{"compound": "reaction Ru(EtCp)2* → Ru(cyclo[C(CHCH3)CHCHCHCH])(EtCp)* + H* on Ru(0001) precovered with 1.3 (EtCp) per nm²", "system": "slab area 1.59 × 10⁻¹⁴ cm² per cell", "method": "harmonic transition-state theory on optB88-vdW//rev-vdW-DF2", "remark": "the same calculation in rev-vdW-DF2 missed its lab check on clean surfaces' barriers; may be too fast, as any rise to the separated fragments isn't counted", "log10 kf(200 °C) in s⁻¹": 6.9, "log10 kf(300 °C) in s⁻¹": 8.0, "log10 kf(400 °C) in s⁻¹": 8.8}
{"compound": "MoOF₄* + Si* -> MoOF₃* + SiF* on Mo (110)", "method": "harmonic transition-state theory on r2SCAN+rVV10//rev-vdW-DF2", "remark": "the same calculation in rev-vdW-DF2 missed its lab check on barriers; the saddle is mainly another motion than the bond's breaking", "log10(kf/s⁻¹) at 200 °C, per site at unit coverages": 7.2, "log10(kf/s⁻¹) at 300 °C, per site at unit coverages": 8.2, "log10(kf/s⁻¹) at 400 °C, per site at unit coverages": 8.9, "log10 kb (s⁻¹ per site, unit coverages) at 300 °C": 1.1}
{"compound": "the reaction O2* → 2 O* on Al/Rh-terminated RhAl(110)", "method": "harmonic transition-state theory on r2SCAN+rVV10//rev-vdW-DF2", "remark": "the same calculation in rev-vdW-DF2 missed its lab check on barriers; it probably has a faster way to split", "log10 kf(200 °C) in s⁻¹": 12.5, "log10 kf(300 °C) in s⁻¹": 12.6, "log10 kf(400 °C) in s⁻¹": 12.7, "log10 kb (s⁻¹ per site, unit coverages) at 300 °C": -29.3, "log10 of the probability of reaction per surface impingement from the gas at 300 °C": 0.0}
{"compound": "*HN(CH₃)₂ → *N(CH₃)₂ + *H on RuAl(100) (Al-terminated)", "method": "harmonic transition-state theory on optB88-vdW//rev-vdW-DF2", "remark": "the same calculation in rev-vdW-DF2 missed its lab check on barriers", "log10 kf(200 °C) in s⁻¹": 5.0, "log10 kf(300 °C) in s⁻¹": 6.5, "log10 kf(400 °C) in s⁻¹": 7.5, "log10 kb (s⁻¹ per site, unit coverages) at 300 °C": 3.4, "log10 of the probability of reaction per surface impingement from the gas at 300 °C": -1.0}
{"compound": "HCN(ads) → CH(ads) + N(ads) on the Ir(111) surface", "method": "harmonic transition-state theory on rev-vdW-DF2", "remark": "this method missed its lab check on barriers", "log10 kf(200 °C) in s⁻¹": 4.4, "log10 kf(300 °C) in s⁻¹": 5.9, "log10 kf(400 °C) in s⁻¹": 7.0, "log10 kb (s⁻¹ per site, unit coverages) at 300 °C": -1.9, "log10 of the probability of reaction per surface impingement from the gas at 300 °C": 0.0}
{"compound": "the reaction SiBrN(CH3)2* → SiN(CH3)2* + Br* on Si-terminated Mo3Si(110)", "method": "harmonic transition-state theory on RPBE//rev-vdW-DF2", "log10 kf(200 °C) in s⁻¹": 11.1, "log10 kf(300 °C) in s⁻¹": 11.6, "log10 kf(400 °C) in s⁻¹": 12.0, "log10 kb (s⁻¹ per site, unit coverages) at 300 °C": 13.1}
{"compound": "the reaction Ta(HF)NF3* → TaNF3* + HF* on N-terminated ε-TaN(10-11)", "method": "harmonic transition-state theory on RPBE//rev-vdW-DF2", "remark": "freeing the products takes more than this barrier; only an estimate, as no saddle converged; a reactant or product has no intact minimum; further bonds break past the saddle", "log10 kf(200 °C) in s⁻¹": 12.4, "log10 kf(300 °C) in s⁻¹": 12.4, "log10 kf(400 °C) in s⁻¹": 12.4}
{"compound": "the reaction SiF2CH3* → SiFCH3* + F* on Si-terminated C54-TiSi2(111)", "method": "harmonic transition-state theory on RPBE//rev-vdW-DF2", "log10 kf(200 °C) in s⁻¹": 9.4, "log10 kf(300 °C) in s⁻¹": 9.9, "log10 kf(400 °C) in s⁻¹": 10.3, "log10 kb (s⁻¹ per site, unit coverages) at 300 °C": 11.4}